Simulation summary

We ran LAK on neutral Na_K in ordered K0.5Na0.5SbO3 (space group No. 146) (40-atom supercell) and found that its calculated max. energy gap near EF is 3.218 eV and its calculated energy separation between the highest filled and lowest empty states is 3.218 eV.
We ran PBEsol on Ge_Ga in GaNO4 (space group No. 82) (sublattice concentration 1/4) and found that its calculated max. energy gap near EF is 1.661 eV and its calculated energy separation between the highest filled and lowest empty states is 0.968 eV.